First-principles data

Calculations on rutile-type NiF2 (-2.4% (001) biaxial strain) with DFT-PBEsol yield an out-of-plane strain normal to (001) of 2.295 %.